DFT results

DFT (r2SCAN) run on diffusion of the interstitial O along the coincidence interface of Si-terminated NiSi2(111) with N-terminated TiN(111), matched at 7:12 surface cells, rotated by 10.9°, TiN strained by -2.8% and -2.8% (remark: this method missed its lab check; an idealized interface; some host atoms leave their sites in the lowest form) finished: defect segregation energy with respect to bulk NiSi2 (negative = bound) = -1.76 eV
HISS run on dangling bond on a Si atom back-bonded to three Si atoms, with Cl added, near the interface between Si2N2O and Si(001), 1.0 Å into the Si from interface 2 (remark: one site in one model; shallow levels aren't counted; a lower structure may be missing) finished: equilibrium charge state for any Fermi level position in the Si gap = 0.00 e